Computed values

compound; theory; d(Zn)_min at the bottom of the step [Å]; Bader charge at the step's foot [e]; absolute Hirshfeld spin moment at the foot of the step [Bohr magnetons]
one Mg adatom at the triangular-microfaceted B step of the Zn(0001) surface; r²SCAN+rVV10; 2.71; 1.32; 0.00